{"compound": "HfAl", "space_group": "No. 123", "method": "GGA-PBEsol", "lowest optical phonon at the zone centre (negative if imaginary) [cm⁻¹]": 230.6}
{"compound": "NaLiTa2O6", "space_group": "R32", "method": "MACE-MPA-0 (machine-learned potential)", "lowest optical phonon at the zone centre (negative if imaginary) [cm⁻¹]": -144.8}
{"compound": "hexagonal indium(III) nitride", "method": "GGA-PBEsol", "lowest optical phonon at the zone centre (negative if imaginary) [cm⁻¹]": 83.60}
{"compound": "PbSi2", "space_group": "No. 119", "method": "r2SCAN meta-GGA", "lowest optical phonon at the zone centre (negative if imaginary) [cm⁻¹]": 43.63}
{"compound": "HgCuTa2O6", "space_group": "No. 155", "method": "MACE-MPA-0 (machine-learned potential)", "lowest optical phonon at the zone centre (negative if imaginary) [cm⁻¹]": 59.90}
{"compound": "VPtPd2Si4", "space_group": "Pm", "method": "PET-OMat-S (machine-learned potential)", "lowest optical phonon at the zone centre (negative if imaginary) [cm⁻¹]": 88.71}
{"compound": "BaSnTi2O7", "space_group": "No. 74", "method": "SevenNet-0 (machine-learned potential)", "lowest optical phonon at the zone centre (negative if imaginary) [cm⁻¹]": -247.9}
{"compound": "Al3AsSb2", "space_group": "No. 44", "method": "GGA-PBEsol", "lowest optical phonon at the zone centre (negative if imaginary) [cm⁻¹]": 62.62}
{"compound": "CuAgCl2", "space_group": "No. 123", "system": "in the NaAgCl2 lattice", "method": "GGA-PBE", "lowest optical phonon at the zone centre (negative if imaginary) [cm⁻¹]": -126.1}
{"compound": "PbLa3As3S", "space_group": "No. 187", "method": "GGA-PBEsol", "lowest optical phonon at the zone centre (negative if imaginary) [cm⁻¹]": -97.04}
{"compound": "TiSiC2", "space_group": "P63mc", "system": "+2% biaxial strain in the (0001) plane, other dimensions held", "method": "GGA-PBE", "lowest optical phonon at the zone centre (negative if imaginary) [cm⁻¹]": 109.4}
{"compound": "SrPd2As2", "space_group": "No. 139", "system": "at p = 8 GPa", "method": "GGA-PBE", "lowest optical phonon at the zone centre (negative if imaginary) [cm⁻¹]": 54.86}
{"compound": "Cu2InScO4", "space_group": "No. 164", "system": "in the Cu2InAlO4 lattice", "method": "MACE-MPA-0 (machine-learned potential)", "lowest optical phonon at the zone centre (negative if imaginary) [cm⁻¹]": 26.15}
{"compound": "1T-SnSe2", "space_group": "P-3m1", "method": "revPBE+D3(BJ)", "lowest optical phonon at the zone centre (negative if imaginary) [cm⁻¹]": 134.7}
{"compound": "ordered Mg0.8Zn0.2O", "space_group": "No. 139", "method": "MACE-MPA-0 (machine-learned potential)", "lowest optical phonon at the zone centre (negative if imaginary) [cm⁻¹]": 125.4}
{"compound": "Na2YBiSb", "space_group": "P4/nmm", "method": "PET-OMat-S (machine-learned potential)", "lowest optical phonon at the zone centre (negative if imaginary) [cm⁻¹]": -45.40}
{"compound": "KCu3VS4", "space_group": "P-43m", "method": "MACE-MPA-0 (machine-learned potential)", "lowest optical phonon at the zone centre (negative if imaginary) [cm⁻¹]": 58.38}
{"compound": "aluminium nitride (AlN)", "space_group": "No. 216", "system": "uniaxial strain ε = +2% along [001]", "method": "GGA-PBE", "lowest optical phonon at the zone centre (negative if imaginary) [cm⁻¹]": 626.5, "mean electronic relative permittivity": 4.635, "long-wavelength refractive index (mean over directions)": 2.153, "birefringence (extraordinary less ordinary index)": -0.003, "measured": "unstrained AlN (wurtzite, P63mc): refractive index 2.2 (300 K); unstrained AlN (zinc blende, F-43m): electronic permittivity 4.2"}
{"compound": "Mg2Cd2S3Se", "space_group": "Cmmm", "system": "-1% biaxial strain in the (010) plane", "method": "PET-OMAD-S (machine-learned potential)", "lowest optical phonon at the zone centre (negative if imaginary) [cm⁻¹]": 59.88}
{"compound": "Ti2Nb3CrN6", "space_group": "No. 156", "method": "PET-OMat-S (machine-learned potential)", "lowest optical phonon at the zone centre (negative if imaginary) [cm⁻¹]": 83.23}
{"compound": "MnFe2", "space_group": "No. 69", "method": "MEAM (force field)", "lowest optical phonon at the zone centre (negative if imaginary) [cm⁻¹]": 102.1}
{"compound": "InGaSbAs", "space_group": "No. 25", "method": "GGA-PBE", "lowest optical phonon at the zone centre (negative if imaginary) [cm⁻¹]": 49.30}
{"compound": "tetragonal strontium dicarbide", "space_group": "No. 139", "system": "uniaxial strain ε = +3% along [110]", "method": "GGA-PBEsol", "lowest optical phonon at the zone centre (negative if imaginary) [cm⁻¹]": 160.0}
{"compound": "PbCdSeTe", "space_group": "R3m", "method": "PET-OMat-S (machine-learned potential)", "lowest optical phonon at the zone centre (negative if imaginary) [cm⁻¹]": 43.61}